At the GGA-PBEsol level, SnSi3C (space group Imm2) shows a density of states within about 0.4 eV of the Fermi energy of 0.145 states/eV per atom.